Computed values

Calculations on a pair made of carbon on the oxygen site and tantalum on the zirconium site in baddeleyite (ZrO2) (charge 0, spin 1/2, on the O site with 4 Zr at a mean 2.21 Å, about C1 symmetry, nucleus: Ta with 6 O at 1.95 to 2.28 Å and 1 C at 2.04 Å, part of the defect, 2.04 Å from the atom with the most spin) with HSE06 (remark: transition-metal guests' couplings missed their lab check; this charge is never the stable one; the PAW potential made test molecules' isotropic parts too large; the isotropic part lacks core polarization; in a test radical the isotropic part was over 25% off the all-electron value) yield a principal ¹⁸¹Ta hyperfine value (smallest in size) of -57.8 MHz, a principal ¹⁸¹Ta hyperfine value (middle in size) of -65.1 MHz and a principal ¹⁸¹Ta hyperfine value (largest in size) of -70.3 MHz.